## IrTi3(010) [Immm], t_film = 4.4 Å
PET-OMat-S (machine-learned potential) results
surface energy per unit area: 1.90 J m-2

## AgInSn3(001) [C2/m], t_film = 5.8 Å
r2SCAN+SOC results
remark: doubtful: it includes the strain energy of another functional's geometry
surface energy per unit area: 0.33 J m-2